| Crystal | Symmetry | Functional | Result |
|---|---|---|---|
| Re2SSe3 | P-3m1 | PBE+D3(BJ) | compression modulus 53 GPa |
| orthorhombic W₂SiGe | Pmmm, No. 47 | PET-OMat-S (machine-learned potential) | VRH shear modulus G 57.77 GPa; Young's modulus (Voigt–Reuss–Hill average) 157.9 GPa; polycrystalline Poisson's ratio ν (Hill average) 0.367; vL (polycrystal) 4.641 km/s; vt (polycrystal) 2.129 km/s; elastic Debye temperature θD 288.0 K |